Computed values

## Sc3As (Cmcm)
r2SCAN results
surface energy of the lowest termination of the easiest face: 1.08 J/m²
work function of the lowest termination of the easiest face: 2.44 eV